* clean ruthenium (0001) surface, reaction aniline → NHPh* + H* (dissociative adsorption), slab model with a 1.01 nm² lateral cell: RPBE//r²SCAN+rVV10 (remark: not checked against measurements) precursor-state adsorption energy before reaction (negative = bound) -0.88 eV, energy of reaction, from isolated reactants to product -0.58 eV, energy change from the separated reactants to the product, at the best site located -0.89 eV
* non-crystalline In–Ga–Zn oxide with [In]:[Ga]:[Zn] = 2:1:1, O atom (bonded to 2 In and 1 Ga; 2.77 Å from the defect) at interstitial H (charge -1; as H on metal; nearest metals Zn at 1.6 Å, In at 2.1 Å, Ga at 2.7 Å, Zn at 2.8 Å and In at 3.2 Å): r²SCAN (remark: not checked against measurements; a learned potential made the glass; usually not the lowest form at this charge; without the cell's charged background, about 0.2 eV higher per unit of positive charge; with the core hole its sign may differ) O 1s BE shift (initial state only) vs. mean O BE of the defect-free film -0.21 eV, initial-state ΔBE(O 1s) vs. the same atom without the defect 0.06 eV